Q: What does r²SCAN on r²SCAN+rVV10 geometries give for an O atom (in C8H20N2OTa; bonded to H and Ta, and to Hf of the surface) of the adsorbed product of the step O-Ta(NtBu)(NEt2)2* + H2O → O-Ta(NtBu)(NEt2)(OH)* + HNEt2 (earlier: Ta(NtBu)(NEt2)3 binds at O-H and loses NEt2 as HNEt2) on hydroxylated monoclinic HfO₂(1̄11) surface (2.3 terminal OH/nm², 2.3 bridging OH/nm²) (adsorbed at a surface density of 0.76 × 10¹⁴ per cm²) (remark: the product may have lower forms)?
A: The Bader charge on O in the ground state is -1.29 e, the atoms-in-molecules (AIM) charge on O with the core vacancy present and its charge counted is -0.81 e and the extra electrons in the adsorbate's Bader volumes with the core hole relative to the ground state (overestimate of charge transfer) is 0.23.